1. Ag<sub>3</sub>AuCa<sub>2</sub>(010) (space group Cm), outermost layer Ag3AuCa2, subsurface Ag3AuCa2: DFT (r2SCAN) outer atoms move out from slab middle (Ca) -0.25 Å, outer atoms move out from slab middle (Ag) 0.06 Å, outer atoms move out from slab middle (Au) -0.11 Å
2. O<sub>4</sub>PTlZn(101) (space group P2<sub>1</sub>), outermost layer O, subsurface Tl<sub>2</sub>O: DFT (r2SCAN) outer atoms move out from slab middle (O) -0.31 Å